Computed values

| compound | symmetry | system | theory | result |
|---|---|---|---|---|
| cubic AlCrV₆ | No. 200 | - | r2SCAN meta-GGA | site moments (V) -0.22 μB; site moments (Cr) 1.87 μB |
| thiospinel CuHf₂S₄ | - | - | r2SCAN meta-GGA | bulk modulus 99 GPa |
| monoclinic Cs₂K₃NpO₆ | No. 12 | - | r2SCAN shifted to the HSE06 gap | refractive index at 589 nm (at 25° from c) 1.83; refractive index at 589 nm (at 48° from a) 1.84; refractive index at 589 nm (along b) 1.84 |
| hexagonal MgPd₂Sb | No. 194 | - | r2SCAN meta-GGA | states at the Fermi level 0.27 per eV per atom |
| monoclinic LiPaRbS₃ | No. 11 | - | r2SCAN+rVV10 | energy of formation -1.75 eV/atom |
| tetragonal AgCuPt | No. 107 | - | r2SCAN meta-GGA | field gradient Vzz (Cu) -0.13 ×10²¹ V/m²; field gradient's asymmetry (Cu) 0.00; quadrupole coupling size (Cu) 0.679 MHz; highest NQR line (Cu) 0.339 MHz; field gradient Vzz (Ag) -1.48 ×10²¹ V/m²; field gradient's asymmetry (Ag) 0.00 |
| monoclinic AgCs₂I₆Pu | No. 12 | - | r2SCAN+U | theoretical least direct gap 1.60 eV; theoretical band gap with spin-orbit coupling 1.57 eV |
| hexagonal AsCHfTi | No. 186 | - | r2SCAN meta-GGA | permittivity at 633 nm (ε1) 7.5; permittivity at 633 nm (ε2) 15 |
| La3Ga4Ge4 | P2/m | - | r2SCAN meta-GGA | bulk modulus 68 GPa |
| Sr2Eu2Bi2O | I4/mmm | - | r2SCAN+rVV10 | electrons per atom (filled shells, Bi 6p) 4.4; band centre from the Fermi level (filled shells, Bi 6p) -2.42 eV; electrons per atom (filled shells, O 2p) 4.9; band centre from the Fermi level (filled shells, O 2p) -4.70 eV |
| SrRu2Zn2B | P4/mmm | - | r2SCAN meta-GGA | field gradient Vzz (B) 1.94 ×10²¹ V/m²; field gradient's asymmetry (B) 0.00; quadrupole coupling size (B) 1.90 MHz; highest NQR line (B) 0.952 MHz |
| monoclinic FeHf₄NiP₂ | No. 6 | - | r2SCAN meta-GGA | shear modulus 97.2 GPa; Young's modulus 244 GPa; Poisson ratio 0.25; density 11.4 g/cm³; hydrostatic bulk modulus 165 GPa; universal anisotropy index 0.35 |
| MnIr3 | Cmmm | 193Ir Mössbauer spectrum | r2SCAN meta-GGA | mean isomer shift against Ir metal 0.35 mm/s |
| monoclinic C₁₂H₁₂CoN₈ | No. 14 | - | HSE06 hybrid DFT | theoretical least direct gap 3.52 eV |
| tetragonal AsNb₄Ni | No. 124 | - | r2SCAN meta-GGA | nearest neighbours (As–As) 2.53 Å; nearest neighbours (Ni–Ni) 2.53 Å; nearest neighbours (Nb–Ni) 2.60 Å |
| rhombohedral BiCd₂O₆Pa | No. 146 | - | HSE06 hybrid DFT | theoretical band gap 3.65 eV |